DFT results

ωB97M-V//ωB97X-D3(BJ) predicts that SiF2(SH)⁺ formation from gaseous SiF3(SH)⁺ by neutral loss of F (remark: not checked against measurements) has a dissociation energy at 0 K of 4.03 eV.

RPBE//rev-vdW-DF2 predicts that H2_ads + F_ads -> HF_ads + H_ads on RhAl(110) (mixed Al/Rh-terminated) (remark: not checked against measurements) has a ΔrE for separately adsorbed species of 0.46 eV.

r2SCAN-D4//ωB97X-D3(BJ) predicts that the gas-phase dissociative ionization e⁻ + SiMe3(iPr) → SiMe2(iPr) + CH3⁺ + 2 e⁻ (remark: not checked against measurements) has a 0 K thermochemical threshold energy of 13.77 eV.

RPBE//rev-vdW-DF2 gives the reaction Ti(N(CH3)2)3(Cp)* → Ti(cyclo[CCHCHCHCH])(N(CH3)2)3* + H* on Si-terminated C54-TiSi2(111) (remark: this method puts whole depositions too far uphill; the surface itself rearranges) a ΔrE for separately adsorbed species of 0.40 eV.

hybrid DFT (HSE06) predicts that a Si atom (bonded to 4 O at 1.60 to 1.63 Å; 5.0 Å into the amorphous SiO2 from the interface) in a stack of SiO2 on Si0.75Ge0.25(110) biaxially strained to the Si lattice constant (remark: one small model of the interface) has a ground-state intrinsic atomic orbital (IAO) charge on the silicon atom of 1.86 e.

ωB97M-V//r2SCAN+rVV10 gives the reaction [C6H5S]* + HfCl4 → Cl* + [C6H5S]HfCl3 at a full inhibitor layer of benzenethiol (bound by PhSH + OH* → C6H5S* + H2O; 4.2 per nm²), less one molecule per cell, on OH-terminated amorphous HfO2 (6.7 OH nm⁻²) (1.19 nm² cell) (remark: not checked against measurements; one patch of a glass that a learned potential made) a reaction energy to the fully separated products, referenced to the separated reactants of 0.16 eV.

r2SCAN-D4/SMD//B3LYP-D4 predicts that the formation of H2O and Si(SiH3)3(OSiH2OH) from H2O2 and Si(SiH3)3(SiH2OH) in aqueous solution (undissociated molecules at 1 mol/L in pure water, no explicit solvent) (remark: checked against only a few measurements) has a Gibbs free energy change for the reaction at 25 °C of -486.6 kJ mol⁻¹.

transition-state theory on r2SCAN+rVV10 gives the reaction H* + H* → H2(g) (recombinative desorption) at the two atoms of one dimer (Ge-H and Ge-H) on otherwise clean Ge(001)-2×1, strained by −1.5% in its plane (2.48 nm² cell) (remark: this method missed its lab check on barriers; a higher saddle may lie on the way; other bonds change too; the surface rearranged as it relaxed) a log k (base 10, s⁻¹), 300 °C of -3.0, a log k (base 10, s⁻¹), 400 °C of -0.6 and a log k (base 10, s⁻¹), 500 °C of 1.3.

r2SCAN+rVV10 gives Pca2_1 Hf0.5Zr0.5O2:(Gd,Ce) with 6.25% Gd and 3.12% Ce on the cation sublattice and 1.56% charge-compensating V_O on the O sublattice (stress-free, one quasi-random Zr15Hf14Gd2CeO63 cell, uniform polarization reversal with the polar and spacer layers swapping roles) (remark: not checked against measurements) a transition-state energy for polarization switching, relative to the initial polar state of 45.0 meV per formula unit, an energy difference between the reversed and initial states at fixed dopant positions of 22.9 meV per formula unit and a half of the polarisation reversal 2P_s along the c-axis of 45.9 μC/cm².

transition-state theory on rev-vdW-DF2//r2SCAN+rVV10 gives the reaction O-H* + MoO2Br2 → O-MoO2Br* + HBr at a full inhibitor layer of acetic acid (bound by AcOH + OH* → C2H3O2* + H2O; 3.4 per nm²), less one molecule per cell, on OH-terminated amorphous SiO2 (4.1 OH nm⁻²) (1.45 nm² cell, gas at 10 Pa) (remark: not checked against measurements; one patch of a glass that a learned potential made; the slab has a lower form; with estimated vibrations) an Arrhenius activation energy of the reaction from the adsorbed state at 400 °C of 0.84 eV, a lg(k/s⁻¹) for the reaction starting from the adsorbed state, 400 °C of 6.9, a log10 of the back-reaction rate constant in s⁻¹ at 400 °C of 9.6, an Arrhenius desorption energy E_des of the gaseous product, T = 400 °C of 0.24 eV, a log10 k_des (k_des in s⁻¹) for the gaseous product at 400 °C of 12.9 and a log10 of the reaction probability at 400 °C of -6.1.

DFT (r2SCAN) gives Si replacing Nb at the coherent twin interface with (112) twin plane in cubic Nb in Im-3m (after sliding sideways from the ideal structure) a Q_Bader(Si), site nearest the fault plane of -1.18 e, a nearest-neighbor distance of Si on the site nearest the fault plane of 2.78 angstrom, a net atomic charge of Si from Bader analysis, far from the fault of -1.19 e, a distance between Si and its closest neighboring atom, far from the fault of 2.826 angstrom and a relaxation volume far from the fault of -5.9 Å3.

DFT (r2SCAN) gives an O atom (bonded to 1 In, 1 Ga and 1 Zn at 1.77 to 2.11 Å) in low-density a-InGaZnO4 (ρ = 5.24 g/cm³) (defect-free, quenched sample 7) (remark: such values missed their lab check; a learned potential made the glass) a C_Q(¹⁷O) of 4.97 MHz and a ηQ of 0.65.

r2SCAN+rVV10//rev-vdW-DF2 gives *SiF2I → *SiFI + *F on TaSi2(10-12) (Si-terminated) (remark: not checked against measurements) a ΔrE for separately adsorbed species of 0.50 eV.

DFT (r2SCAN) gives a Si dangling bond (backed by three Si) near the interface of Si2N2O on Si(001) (1.0 Å into the Si from interface 2, total charge 0, reaction: Si• + HF → Si-F + H) (remark: one path at one site in one model; a route with other bond changes is lower; the released atom ends up bonded, not free; not checked against measurements) a forward activation energy of 1.04 eV and an activation energy for the reverse reaction, Ea,r of 1.62 eV.

transition-state theory on RPBE//r2SCAN+rVV10 predicts that the reaction SiCl3* + H* → SiCl2* + HCl(g) (elimination from an adsorbed fragment; the group's Cl leaves with the other site's H, and its Si atom bonds to that site) at neighbouring atoms of two dimers in one row (Ge-SiCl3 and Ge-H) on otherwise H-saturated Si(001)(2×1) (2.36 nm² cell) (remark: not checked against measurements) has a log k (base 10, s⁻¹), 400 °C of -4.3, a log k (base 10, s⁻¹), 600 °C of -0.1, a log k (base 10, s⁻¹), 800 °C of 2.5 and a log k (base 10, s⁻¹), 1000 °C of 4.3.

r2SCAN+rVV10 predicts that Y/Nb co-substituted Pca2₁ ZrO2 (Y on 6.25% of cation sites, Nb on 6.25% of cation sites) ((001) film at +2% biaxial strain, one quasi-random Zr28Y2Nb2O64 cell) has a mean net Bader charge of Y of 2.26 e, a mean net Bader charge of Zr of 2.69 e, a mean net Bader charge of Nb of 2.87 e and a mean net Bader charge of O of -1.34 e.

r2SCAN + T-matrix and Boltzmann transport predicts that Zr_Si in Si (neutral, Zr relaxed off the site, 1e20 defects/cm³) (remark: this method missed its lab check) has an average defect scattering rate of 1 THz phonons from mass contrast alone of 0.15 ns⁻¹, an average defect scattering rate of 1.5 THz phonons from mass contrast alone of 0.95 ns⁻¹, an average defect scattering rate of 2 THz phonons from mass contrast alone of 4.4 ns⁻¹, an average defect scattering rate of 3 THz phonons from mass contrast alone of 120 ns⁻¹, an average defect scattering rate of 4 THz phonons from mass contrast alone of 94 ns⁻¹ and an average defect scattering rate of 6 THz phonons from mass contrast alone of 50 ns⁻¹.

RPBE//rev-vdW-DF2 predicts that Ti(HCl)(NH2)CpCl2 adsorbed on N/Ti-terminated TiN(100) (remark: the same calculation in rev-vdW-DF2 missed its lab check; some starts fell apart, so it may be short-lived) has an energy of formation from Ti(s), CH4(g), HCl(g), NH3(g) and H2(g) of 2.39 eV.

PBEsol ΔSCF on r2SCAN+rVV10 geometries predicts that a surface O atom (bonded to 3 Ti; 3.4 Å below the surface's top heavy atom; one of 6 alike) of fluorinated anatase TiO2(101), with 5.2 terminal F and 5.2 bridging F per nm² (remark: its lab check passed, but had no case like this) has an O 1s XPS binding energy on the vacuum scale with single-line experimental calibration of 537.24 eV and an O 1s BE shift from the substrate signal of -0.02 eV.

ωB97M-V//ωB97X-D3(BJ) gives gaseous AsO2H (name: hydridodioxoarsenic) (remark: not checked against measurements) an ionization energy without geometry relaxation of 11.80 eV, an adiabatic ionization energy of 11.34 eV, a vertical electron affinity of 0.73 eV and an AEA of 2.10 eV.

r2SCAN with spin–orbit coupling + Boltzmann transport with a constant mean free path predicts that BaPd2As2 in P4/mmm (r2SCAN structure) (remark: the same calculation in r2SCAN missed its lab check) has an ordinary Hall coefficient R0 at 295 K in a weak field parallel to a (negative for electron-like carriers) of 2.45 ×10⁻¹⁰ m³/C, a low-field ordinary Hall coefficient RH at 295 K for B ∥ c of 0.056 ×10⁻¹⁰ m³/C and an orientationally averaged weak-field ordinary Hall coefficient at 295 K of 1.65 ×10⁻¹⁰ m³/C.

DFT (r2SCAN) gives Ru_Ir-v_Ir in Ir (in the lowest form on its migration path) (remark: a rival form or path lies close; the same calculation in PBEsol missed its lab check) a V_rel of -6.1 Å3.

DFT (LDA) gives polar orthorhombic HfO2 doped with 50% Zr (cation-site basis), dopant-ordered by filling adjacent cation planes perpendicular to the Pca2_1 c axis in turn (stress-free, Hf16Zr16O64 cell, uniform polarization reversal through the tetragonal structure) (remark: not checked against measurements) a transition-state energy for polarization switching, relative to the initial polar state of 54.8 meV per formula unit, an energy difference between the reversed and initial states at fixed dopant positions of 0.0 meV per formula unit and a half of the polarisation reversal 2P_s along the c-axis of 56.6 μC/cm².

r2SCAN+rVV10 gives the reaction H2O(g) → OH* + H* (dissociative adsorption; OH goes to the Al atom and H to the N atom) at two top atoms that surface each other across a trough (bare Al and bare N) on bare AlN(10-10) (1.23 nm² cell) a ZPE correction to the reaction energy, separated reactants → product of 0.08 eV.

HSE06//r2SCAN+rVV10 gives the reaction O(surface) + 2 HF(g) → 2 F(surface) + H2O(g) on fluorinated In2O3(111) in the bixbyite structure, with 3.4 bridging F nm⁻², after replacing 0.6 O nm⁻² by 2 F each (1.78 nm² cell) (remark: not checked against measurements) an integral reaction energy at this coverage, averaged from zero coverage of -1.31 eV.

RPBE predicts that hexagonal GaN in P63mc (wurtzite structure, under a constant hydrostatic tension of 2 GPa, in tension along [0001], other stresses relaxed, stress and strain counted from the hydrostatic state) has a true stress at 12.5% tensile strain of 23.6 GPa, a true stress at 13.1% tensile strain of 23.2 GPa, a true stress at 13.8% tensile strain of 22.7 GPa and a true stress at 15% tensile strain of 20.2 GPa.

r2SCAN-D4//ωB97X-D3(BJ) predicts that the gas-phase negative-ion formation process PS + e⁻ → S + P⁻ (remark: not checked against measurements) has a 0 K thermochemical threshold energy of 3.78 eV.

ωB97M-V/SMD//B3LYP-D4 predicts that the aqueous-phase hydrolysis of the Si-Ge linkage by H3O⁺ in the SiH2(GeH3)-GeH3 cluster representing SiGe (3 further explicit waters, etchant at 1 mol/L, direct path with no adduct) (remark: this method missed its lab check; probably too high, as the hydronium must stay beside the bond; ωB97M-V's barriers for Ge and SiGe are far above those from measured etch rates) has a gas-phase electronic component of the free-energy barrier at 25 °C of 220.4 kJ mol⁻¹, a ΔΔG‡_solv (continuum model, 25 °C) of -113.3 kJ mol⁻¹, a zero-point energy contribution to the Gibbs free energy of activation at 25 °C of 1.1 kJ mol⁻¹, a thermal contribution to the activation enthalpy (excluding zero-point energy) at 25 °C of -4.5 kJ mol⁻¹ and a −TΔ‡S (25 °C) of 61.8 kJ mol⁻¹.

PBE0-D3(BJ) on r2SCAN+rVV10 geometries gives one N2 molecule in amorphous Si28B24N54C8H10 cell representing SiBCN with 8 at.% H (at one cell's bottleneck, in a ring of 8 Si, 3 B and 11 N atoms, centred 1.91 Å from the nearest atom of the undisturbed glass, closest contact N to H 2.21 Å) (remark: not checked against measurements; the glass is a bond-switching model; for the intact gas, which may also react with the glass; counted from a lower form of the glass) an activation energy for diffusion, from the most stable site to the top of the easiest path through the glass of 1.44 eV.

scalar-relativistic MP2 gives the isolated neutral In–Au diatomic system (lowest electronic state found, relative to the separate atoms) (remark: not checked against measurements) a pair potential V(r) at r = 0.9 Å of 500.4 eV, a pair potential V(r) at r = 1 Å of 318.6 eV, a pair potential V(r) at r = 1.1 Å of 205.8 eV, a pair potential V(r) at r = 1.2 Å of 134.1 eV, a pair potential V(r) at r = 1.3 Å of 87.68 eV and a pair potential V(r) at r = 1.4 Å of 56.24 eV.

transition-state theory on ωB97M(2)//PBE0-D3(BJ) with Lindemann falloff predicts that the gas-phase reaction SiH2(CH3)2 → SiHCH3 + CH4 (remark: the same calculation in ωB97M-V missed its lab check on main-group rates) has a log10 of the rate constant in s⁻¹ at 300 °C in 100 Pa of N2 of -14.9.

DD-r2SCAN gives H_i-H_i in AlAs (in its lowest form at each charge) (remark: not checked against measurements) a lowest principal value of the force dipole tensor at defect charge q = 0 (positive when it dilates the crystal) of 1.8 eV, a P2 (q = 0), elastic dipole tensor eigenvalue with P1 ≤ P2 ≤ P3 (positive for expansion) of 2.7 eV and a largest principal value of the elastic dipole tensor in charge state 0 (positive for lattice expansion) of 2.7 eV.